1. surface reaction cyclo[CH$_{2}$CH$_{2}$CH$_{2}$CH$_{2}$CHCH](ads) → cyclo[CH$_{2}$CH$_{2}$CH$_{2}$CHCHCH](ads) + H(ads) on Ir(111): RPBE//rev-vdW-DF2 transition-state energy relative to the gas-phase reactant 0.61 eV
2. Al$_{2}$O$_{3}$, O knock-on, corundum structure, bonded to 4 Al, 190-atom cell at 0 K, kicked about 3° off the line of one of its bonds, towards that neighbour, 3° from pointing at a bonded neighbour, 120° from the c axis, on a line that passes 0.1 Å from the Al atom 1.9 Å ahead, one trajectory after a recoil of 42.8 eV: r2SCAN molecular dynamics PKA kinetic energy at t = 27.92 fs 2.56 eV, PKA kinetic energy at t = 42.41 fs 0.72 eV, PKA kinetic energy at t = 63.46 fs 0.94 eV, PKA kinetic energy at t = 92.73 fs 0.22 eV, PKA kinetic energy at t = 139.77 fs 0.30 eV, PKA kinetic energy at t = 209.9 fs 0.17 eV
3. amorphous indium-zinc oxide (1:1 In:Zn), O atom (bonded to 3 In and 1 Zn at 1.94 to 2.21 Å), defect-free, quenched sample 1: LAK on r2SCAN geometries (remark: such values missed their lab check; a learned potential made the glass) oxygen-17 quadrupolar coupling C_Q 1.41 MHz
4. amorphous indium gallium zinc oxide with an atomic ratio of In:Ga:Zn = 1:2:1, In atom (bonded to 5 O; 3.45 Å from the defect) at an O vacancy holding two H (charge 0; as two H on metals; the missing O was bonded to 1 In, 2 Ga and 1 Zn; nearest metals Zn at 1.9 Å, Ga at 2.0 Å, In at 2.2 Å, Ga at 3.0 Å and Ga at 3.2 Å): r2SCAN (remark: not checked against measurements; a learned potential made the glass; includes a lasting rearrangement of the glass; with the core hole its sign may differ) initial-state In 1s binding energy relative to the average for indium in the defect-free film -0.04 eV, initial-state indium 1s core-electron binding energy minus that of the same atom without the defect 0.02 eV
5. methylated amorphous SiO$_{2}$ with 2.8 Si-CH$_{3}$/nm² and 1.4 OH/nm² (model of SiOCH), (diethylamino)trimethylsilane adsorbed, 1.45 nm² cell: r2SCAN+rVV10 (remark: one patch of a glass that a learned potential made; the slab may have a lower form) minimum N(molecule)–H(surface) distance 1.67 Å, Bader net charge of the adsorbate 0.08 e
6. Cu (111), bare, bis(ethylcyclopentadienyl)ruthenium adsorbed on a full inhibitor layer of pyridine (bound by pyridine → C5H4N* + ½ H2; 4.7 per nm²), 1.48 nm² cell: transition-state theory on r2SCAN+rVV10 (remark: not checked against measurements; with estimated vibrations) log10(k$_{des}$/s⁻¹) for molecular desorption at 150 °C 12.1
7. w-AlN, arsenic incorporated on the aluminum sublattice, charge 0, atom: N with 3 Al at 1.90 to 1.93 Å and 1 As at 1.94 Å, 1.9 Å from the defect: r2SCAN ΔSCF (remark: such values missed their lab check) N 1s binding energy shift with respect to the pristine bulk 0.52 eV, initial-state N 1s binding-energy shift with respect to the pristine crystal 0.99 eV, final-state relaxation contribution to the N 1s BE shift from the perfect-lattice value -0.47 eV
8. O–H⁺ bonded proton at the (100)-plane 180° domain wall in Pca2₁ orthorhombic Hf$_{0.5}$Zr$_{0.5}$O$_{2}$, with the tetragonal pattern kept and the polar layers in register, cations ordered in planes that alternate along c, charge +1, defect at (0.25, 0.75, 0.25) of the non-polar parent's cell, 3-fold O site, one defect per 51 Å² of wall, wall moving with oxygen staying in its cation tetrahedron: r2SCAN+rVV10 (remark: not checked against measurements; the fixed cell favours places midway through a step; depends on the cell's width; a lower path may be missing; uncorrected for its images' field, which can attract the wall) E$_{a}$ for the wall step through the defect, easier direction 0.620 eV, energy barrier for the domain wall to step through the defect in the harder direction 0.656 eV, largest overall uphill energy for the domain wall to get past the defect, easier of the two directions 0.658 eV, overall energy barrier for the domain wall to pass the defect, harder direction 0.668 eV
9. bare (110)-oriented molybdenum surface, C atom (in C10H9ClHf; bonded to 2 C and Hf, and to 2 Mo of the surface) of reacted HfCp2Cl2 (split into C10H9ClHf (on Mo), H (on Mo) and Cl (on Mo)), coverage 0.89 per nm²: RPBE ΔSCF on r2SCAN+rVV10 geometries (remark: not checked against measurements; other products may be lower) core-level C 1s binding-energy shift (relative to C bonded to H, 2 C and Hf in gaseous HfCp2Cl2, after adding the adsorbate-free surface's work function) -1.64 eV
10. Ru (0001), bare, H2O adsorbed on a full inhibitor layer of hexafluoroacetylacetone (enol) (bound by Hhfac → C5HO2F6* + ½ H2; 2.5 per nm²), 1.57 nm² cell: r2SCAN+rVV10 (remark: includes a rearrangement of the surface) minimum O(molecule)–Ru(surface) distance 2.16 Å, minimum H(molecule)–O(surface) distance 1.57 Å, minimum H(molecule)–F(surface) distance 2.14 Å, max. Δd/d$_{0}$ of the molecule's O-H bonds on adsorption 5 %, Bader net charge of the adsorbate 0.09 e
11. antifluorite Ir$_{2}$P: r2SCAN + Boltzmann transport (remark: this method missed its lab check; the lattice has imaginary phonons at 295 K in one or more functionals) phonon-limited electrical resistivity at 295 K 3.78 uOhm cm, phonon-limited electrical resistivity at 373 K 4.89 uOhm cm, phonon-limited electrical resistivity at 673 K 9.10 uOhm cm
12. hexagonal Pb$_{3}$CuHf$_{5}$ in P6$_{3}$/mcm, r2SCAN structure: r2SCAN with spin–orbit coupling ρ₀λ product along a (constant mean free path approximation) 50.6 ×10⁻¹⁶ Ω m², ρ₀λ product along c (constant mean free path approximation) 9.74 ×10⁻¹⁶ Ω m², resistivity-mean free path product ρλ in the constant-λ approximation (from the orientationally averaged conductivity) 21.1 ×10⁻¹⁶ Ω m²
13. bond-breaking step that turns adsorbed PF$_{3}$ into adsorbed PF$_{2}$ plus fluorine adatom on Al/Co-terminated CoAl(110): rev-vdW-DF2 P-F separation at the saddle point for the dissociating bond 2.54 Å, absolute value of the transition-state imaginary frequency, frozen slab 100 cm-1, total net Bader charge of the adsorbed species in the TS geometry -0.87 e, zero-point vibrational energy correction to the forward reaction barrier -0.05 eV
14. amorphous In-Ga-Zn oxide (In:Ga:Zn = 5:1:6), In atom (neighbours O at 2.02, 2.12, 2.14 and 2.39 Å; nearest metal Zn at 2.93 Å; 1.66 Å from the defect) with the most spin in its sphere at an O vacancy (charge +1; the missing O was bonded to 2 In and 2 Zn; nearest metals In at 1.7 Å, In at 2.1 Å, Zn at 2.4 Å, Zn at 2.7 Å and Zn at 2.9 Å): r2SCAN (remark: not checked against measurements; a learned potential made the glass; it may ionize in a larger cell; this method's Ga and In couplings were 30 to 70% too small in two measured radicals; the isotropic part lacks core polarization; this form is never the stable one in HSE06) isotropic hyperfine interaction with the indium-115 nucleus 3127 MHz, weakest principal hyperfine coupling to the indium-115 nucleus 3051 MHz, ¹¹⁵In A-tensor principal value (middle by absolute value) 3054 MHz, ¹¹⁵In hyperfine interaction along the principal axis of strongest coupling 3276 MHz
15. Cu2O(100) with 5.6 bridging OH per nm² (a model of copper's native oxide), reaction O-[C3H9Si]* + Ru(EtCp)2 → O-Ru(EtCp)* + [C3H9Si]EtCp (Ru(EtCp)2 = bis(ethylcyclopentadienyl)ruthenium) at a full inhibitor layer of (dimethylamino)trimethylsilane (bound by SiMe3(NMe2) + H* → SiC3H9* + C2H7N; 2.8 per nm²), less one molecule per cell,, 1.43 nm² cell, gas at 10 Pa: transition-state theory on r2SCAN+rVV10 (remark: not checked against measurements; from a constrained structure, not a true saddle; with estimated vibrations) log10 of the pre-exponential factor for the reaction from the adsorbed state in s⁻¹ at 250 °C 13.0, decadic logarithm of the rate coefficient in s⁻¹ for reaction out of the adsorbed state at 250 °C -35.5
16. CH3CH2CH2 adsorbed on Al-terminated θ-CuAl2(001): r2SCAN+rVV10//rev-vdW-DF2 (remark: the same calculation in rev-vdW-DF2 missed its lab check) formation energy w.r.t. CH$_{4}$(g) + H$_{2}$(g) 1.67 eV
17. the gas-phase reaction CoO → Co + O: ωB97M(2)//PBE0-D3(BJ) (remark: not checked against measurements) enthalpy of reaction at 298 K 416.4 kJ mol⁻¹
18. the reaction SiH3Cl* → SiH2Cl* + H* on Mo/Si-terminated tetragonal MoSi2(110): optB88-vdW//rev-vdW-DF2 (remark: the same calculation in rev-vdW-DF2 missed its lab check; it probably has a faster way to split) activation barrier relative to the adsorbed reactant 0.23 eV, transition-state energy relative to the gas-phase reactant -1.29 eV
19. bcc Mo(110) / Al-terminated θ-CuAl2(110) junction, listed from the bottom up, matched at 11:4 surface cells, strained by up to 2.6%, each crystal's close-packed rows turned from the last one's by 13°: r2SCAN (remark: an idealized interface; a lower structure may exist) net charge per unit area of the bottom Mo from Bader analysis -3.2 e/nm², areal net Bader charge of the upper CuAl$_{2}$ 3.2 e/nm²
20. gaseous bis(trimethylsilyl)tellurium (Te(SiMe3)2), Te atom (bonded to 2 Si), isolated molecule: r2SCAN ΔSCF on r2SCAN+rVV10 geometries (remark: its lab check passed, but lacked some of these elements; its calibration, in a metal, may not carry over) tellurium 3d5/2 ionisation energy referred to the vacuum level and calibrated against one measured line 578.44 eV
21. a-WO$_{3}$ with 4.1 OH/nm² (W native oxide model), reaction O-H* + Hf(OtBu)4 → O-Hf(OtBu)3* + tBuOH (Hf(OtBu)4 = tetrakis(tert-butoxo)hafnium), 1.46 nm² cell, gas at 10 Pa: transition-state theory on ωB97M-V//r2SCAN+rVV10 (remark: not checked against measurements; an upper limit; one patch of a glass that a learned potential made) Arrhenius activation energy for desorption of the gaseous product at 250 °C 1.16 eV, log10[k$_{des}$(product) (s⁻¹)] at 250 °C 7.7
22. F atom adsorbed on the surface of a freestanding 1T-SnSe$_{2}$ monolayer: HSE06 (remark: the same atoms are lower as another defect; such sites, shapes and spins missed their lab check) net spin magnetic moment (q = +2) 1 Bohr magnetons, nearest-neighbor F–Sn distance in charge state +2 1.92 Å, vertical height of F above the outermost atomic layer of the monolayer, charge state +2 2.35 Å, F Bader charge, charge state +2 -0.72 e, net spin magnetic moment (q = +1) 0.0 Bohr magnetons, nearest-neighbor F–Sn distance in charge state +1 1.94 Å
23. zinc-blende GaAs in F$\bar{4}$3m, antisite arsenic on the gallium sublattice, net spin 0 μB at charge +2 and 1 μB at charge +1: HISS + one-dimensional multiphonon theory with HSE06 coupling (remark: other routes probably dominate; depends on where the coupling is taken; such values missed their lab check badly, and real capture can be far faster) σ$_{p}$(T = 300 K) for direct multiphonon capture of a hole at a defect of charge +1 1.3e-22 cm²
24. InGaZnO$_{4}$ (amorphous, low density, 5.53 g/cm³), Zn atom (bonded to 4 O; 2.62 Å from the defect) at interstitial H (charge -1; as a hydroxyl; nearest metals In at 2.5 Å, Ga at 2.5 Å, Ga at 2.6 Å, Zn at 2.6 Å and In at 3.1 Å): r2SCAN (remark: not checked against measurements; a learned potential made the glass; metals trap two of the electrons, and in HSE06 such forms are almost never as stable as charge +1; includes a lasting rearrangement of the glass; without the cell's charged background, about 0.2 eV higher per unit of positive charge; with the core hole its sign may differ) initial-state Zn 1s binding energy relative to the average for zinc in the defect-free film -0.12 eV, initial-state zinc 1s core-electron binding energy minus that of the same atom without the defect -0.10 eV
25. amorphous indium gallium zinc oxide with an atomic ratio of In:Ga:Zn = 3:1:2, In atom (bonded to 6 O; to 5 O without the defect; 3.96 Å from the defect) at an O vacancy (charge 0; the missing O was bonded to 1 In, 1 Ga and 2 Zn; nearest metals In at 1.4 Å, Zn at 1.8 Å, Zn at 2.6 Å, Ga at 3.0 Å and Ga at 3.6 Å): HSE06 on r2SCAN geometries (remark: such values missed their lab check, which had only other elements; a learned potential made the glass) ¹¹⁵In nuclear quadrupole coupling constant (C_Q) 147 MHz
26. Ba_i in amorphous Si$_{3}$N$_{4}$, charge +2, mean over cells' lowest sites: r2SCAN (remark: a learned potential made the glass; the guest binds to a flaw of the glass in some cells) Bader partial charge of barium 1.51 e, net magnetic moment (spin) 0 Bohr magnetons
27. Hf$_{0.5}$Zr$_{0.5}$O$_{2}$ (polar orthorhombic Pca2₁) doped with Y on 6.25% of the cation sublattice and charge-balanced by vacancies on 1.56% of O sites, (111) film at -1% biaxial strain, one quasi-random Hf15Zr15Y2O63 cell: r2SCAN+rVV10 mean net Bader charge of Y 2.24 e, mean net Bader charge of Hf 2.73 e, mean net Bader charge of Zr 2.68 e, mean net Bader charge of O -1.36 e
28. zinc-blende AlP in F$\bar{4}$3m, hydrogen interstitial: HSE06 (-1/+1) CTL above the VBM 1.37 eV, (-1/+1) CTL below the CBM 0.92 eV
29. electron-induced dipolar dissociation of gaseous W(O)H₂ into O⁻ and rearranged WH₂⁺: ωB97M-V//ωB97X-D3(BJ) (remark: not checked against measurements) thermochemical onset at 0 K 14.38 eV
30. Te-doped polar orthorhombic ZrO$_{2}$ (Pca2₁) with Te on 12.5% of cation sites, stress-free, one quasi-random Zr28Te4O64 cell, single domain, axis 1 the long one and 3 along the polarization as counted from fluorite: r2SCAN+rVV10 (remark: not checked against measurements) C44 87 GPa, C55 89 GPa, C66 109 GPa
31. an isolated pair of neutral P and Ca atoms, lowest electronic state found: scalar-relativistic r2SCAN highest occupied orbital eigenvalue ε$_{H}$ at 0.15 Å -5.08 eV, highest occupied orbital eigenvalue ε$_{H}$ at 0.2 Å -4.60 eV, highest occupied orbital eigenvalue ε$_{H}$ at 0.25 Å -4.26 eV, highest occupied orbital eigenvalue ε$_{H}$ at 0.3 Å -3.59 eV, highest occupied orbital eigenvalue ε$_{H}$ at 0.35 Å -1.70 eV, highest occupied orbital eigenvalue ε$_{H}$ at 0.4 Å -1.72 eV
32. amorphous indium gallium zinc oxide with an atomic ratio of In:Ga:Zn = 1:4:1, 15 O atoms (those within 4 Å of the defect) at an O vacancy holding one H (charge -1; as H on metal; the missing O was bonded to 3 Ga; nearest metals Ga at 1.8 Å, Ga at 2.0 Å, Ga at 2.3 Å, In at 2.8 Å and Ga at 2.9 Å): r2SCAN (remark: not checked against measurements; a learned potential made the glass; metals trap two of the electrons, and in HSE06 such forms are almost never as stable as charge +1; includes a lasting rearrangement of the glass; without the cell's charged background, about 0.2 eV higher per unit of positive charge) average O 1s XPS binding-energy shift (initial-state approximation, referenced to the same atoms without the defect) 0.04 eV